DFT results

r2SCAN meta-GGA predicts that YAgO3 (Pbcm) has a hole effective mass along c of 2.2 m0, a b-axis hole mass mh,b of 2.3 m0 and a hole effective mass along the a axis of 5.8 m0. HSE06 hybrid DFT predicts that K4BeBi2 (R-3m) has a computed bandgap energy of 1.11 eV. r2SCAN meta-GGA predicts that TiHf2MgN4 (Imma, #74) has an imaginary dielectric function ε2 (interband only) at 3 eV of 3.4 and an imaginary dielectric function ε2 (interband only) at 5 eV of 4.8. r2SCAN meta-GGA gives Nb8Zn (I4/mmm) an orbital-resolved DOS at EF for Nb 4d (eV⁻¹ per Nb atom) of 0.90 and an orbital-resolved DOS at EF for Zn 3d (eV⁻¹ per Zn atom) of 0.026. r2SCAN meta-GGA gives Hf3NiRu2 (P4/mmm) an average net Bader charge per Hf atom of 1.52 e, an average net Bader charge per Ni atom of -1.31 e and an average net Bader charge per Ru atom of -1.62 e. r2SCAN+U predicts that FeSr3SbO7 (I4mm, #107) has an in-plane (ab) hole effective mass of 0.61 m0. r2SCAN meta-GGA gives Sn3Hf5 (P6_3/mcm, #193) a plasma frequency ωp of 2.60 eV, a root mean square (RMS) electron velocity on the Fermi surface of 3.63 ×10⁵ m/s, a bulk resistivity × electron mean free path of 27.6 ×10⁻¹⁶ Ω m², a minimum plasma energy ħω_p of 2.19 eV, a maximum plasma energy ħω_p of 3.28 eV and a resistivity–mean free path product along the best axis of 18.6 ×10⁻¹⁶ Ω m². r2SCAN meta-GGA predicts that Ba2Au4ZnGa3 (P-4m2) has an average net Bader charge per Ba atom of 1.32 e, an average net Bader charge per Au atom of -0.98 e, an average net Bader charge per Zn atom of 0.30 e and an average net Bader charge per Ga atom of 0.33 e. r2SCAN meta-GGA predicts that iridium-193 Mössbauer spectra of AgIr3Ca2Ge4 (P-4m2, #115) has a site-averaged isomer shift δIS (rel. to Ir metal) of 0.54 mm/s. r2SCAN meta-GGA predicts that MnCrTi (Imma, #74) has a CIELAB lightness L* of 83, an a* (CIELAB colour) of 0.00, a b* of 2 and a chroma C* of 2. r2SCAN meta-GGA gives Ga2Zn3Ag3 (C2/m, #12) a plasma frequency ωp of 7.64 eV, a root mean square (RMS) electron velocity on the Fermi surface of 11.8 ×10⁵ m/s, a bulk resistivity × electron mean free path of 10.3 ×10⁻¹⁶ Ω m², a minimum plasma energy ħω_p of 7.33 eV, a maximum plasma energy ħω_p of 7.86 eV and a resistivity–mean free path product along the best axis of 9.65 ×10⁻¹⁶ Ω m². r2SCAN shifted to the HSE06 gap gives In2Co4SrGe4 (I-42m, #121) a computed excess of the optical onset over the energy gap of 0.23 eV, a direct absorption onset at α = 10 μm⁻¹ of 0.82 eV, a direct absorption coefficient at 589 nm of 65 per μm and a photovoltaic efficiency limit of a 0.5 μm film from direct optical transitions of 10.4 %. r2SCAN+rVV10 gives (C6H12N10)Cl2 (P-1, #2) a hole effective mass along the a axis of 4.6 m0 and a hole mass along an axis tilted 6° from [01−1] of 38 m0. r2SCAN+rVV10 predicts that Sc2S2BrCl (Pmm2) has an average net Bader charge per Sc atom of 1.91 e, an average net Bader charge per S atom of -1.24 e, an average net Bader charge per Br atom of -0.64 e and an average net Bader charge per Cl atom of -0.70 e. r2SCAN+U+rVV10 shifted to the HSE06 gap predicts that (NH4)2Co(H2P2O7)2·2H2O (P-1, #2) has a direct absorption onset at α = 1 μm⁻¹ of 6.36 eV, a computed excess of the optical onset over the energy gap of 1.23 eV, a direct absorption onset at α = 10 μm⁻¹ of 8.44 eV, a direct absorption coefficient at 589 nm of 0.00 per μm and a photovoltaic efficiency limit of a 0.5 μm film from direct optical transitions of 0.0 %. r2SCAN+rVV10 gives AmKFr2Cl6 (Fm-3m, #225) an on-site magnetic moment m_Am of 5.71 μB. r2SCAN meta-GGA predicts that Zn12Au6Mg (R-3, #148) has an optical reflectivity R at 450 nm of 72 %, an optical reflectivity R at 550 nm of 72 %, an optical reflectivity R at 633 nm of 72 % and an optical reflectivity R at 650 nm of 72 %. r2SCAN meta-GGA gives RaBAsO5 (P3_121, #152) a me* of 0.47 m0. r2SCAN meta-GGA gives Co4CaP2 (P4_2/mnm, #136) a ρλ product along the least favorable axis of 39.0 ×10⁻¹⁶ Ω m². r2SCAN with spin–orbit coupling predicts that C10H10O4 (P-1) has a SOC-induced valence-band spin splitting of 0.00 meV, a valence-band spin-splitting coefficient α of 0.00 eV Å, a SOC-induced conduction-band spin splitting of 0.00 meV and a linear spin-splitting coefficient of the conduction band of 0.00 eV Å. r2SCAN meta-GGA gives ZnCa3ON2 (P4/mmm, #123) a K0 of 96 GPa. r2SCAN meta-GGA gives V3CrGaSe8 (R3m, #160) an on-site magnetic moment m_Cr of 2.91 μB and an on-site magnetic moment m_V of 1.68 μB. r2SCAN+rVV10 gives SmK2P2S7 (C2, #5) a number of 3p electrons per potassium atom in filled states of 6.0, a centroid of the occupied K 3p PDOS (E_VBM = 0) of -13.06 eV, a number of 5d electrons per samarium atom in filled states of 1.8, a number of 3p electrons per phosphorus atom in filled states of 2.9, a number of 3p electrons per sulfur atom in filled states of 4.7 and a centroid of the occupied S 3p PDOS (E_VBM = 0) of -2.19 eV. r2SCAN meta-GGA predicts that Zn9Ag2Mg (R-3m, #166) has an orbital-resolved DOS at EF for Ag 4d (eV⁻¹ per Ag atom) of 0.029 and an orbital-resolved DOS at EF for Zn 3d (eV⁻¹ per Zn atom) of 0.004. r2SCAN+U gives MoInPbF6 (P-31c, #163) a Mo spin moment magnitude (with SOC) of 1.76 μB and a net spin magnetisation including spin-orbit coupling of 2.99 μB per formula unit. r2SCAN meta-GGA gives InZn7Sr2 (P-4m2, #115) an orbital-resolved DOS at EF for Sr 4d (eV⁻¹ per Sr atom) of 0.83, an orbital-resolved DOS at EF for Zn 3d (eV⁻¹ per Zn atom) of 0.008, an orbital-resolved DOS at EF for In 5s (eV⁻¹ per In atom) of 0.048 and an orbital-resolved DOS at EF for In 5p (eV⁻¹ per In atom) of 0.54. r2SCAN+rVV10 gives BiCdNa (P6_3mc, #186) an imaginary dielectric function ε2 (interband only) at 0.5 eV of 4.7, an imaginary dielectric function ε2 (interband only) at 0.75 eV of 4.7, an imaginary dielectric function ε2 (interband only) at 1 eV of 5.4, an imaginary dielectric function ε2 (interband only) at 1.25 eV of 10, an imaginary dielectric function ε2 (interband only) at 1.5 eV of 11 and an imaginary dielectric function ε2 (interband only) at 2 eV of 20. r2SCAN meta-GGA gives ScPd6Tl (P4/mmm) a mean Bader atomic volume of scandium of 9.9 Å3, a mean Bader atomic volume of palladium of 17.0 Å3 and a mean Bader atomic volume of thallium of 17.2 Å3. r2SCAN+rVV10 predicts that CsLiTlCl3 (P21/m) has a nearest-neighbour Li–Cl distance of 2.30 angstrom, a nearest-neighbour Tl–Cl distance of 2.95 angstrom and a nearest-neighbour Cs–Cl distance of 3.38 angstrom. r2SCAN meta-GGA gives Cr2GaNa3S6 (C2/m, #12) a formation energy per atom of -1.19 eV per atom. r2SCAN meta-GGA predicts that AlIrY2 (P2_1/m, #11) has an average net Bader charge per Y atom of 1.56 e, an average net Bader charge per Ir atom of -3.02 e and an average net Bader charge per Al atom of -0.10 e. r2SCAN meta-GGA gives Cd3O6S (P-1, #2) a mean Bader atomic volume of cadmium of 16.3 Å3, a mean Bader atomic volume of sulfur of 3.6 Å3 and a mean Bader atomic volume of oxygen of 14.6 Å3.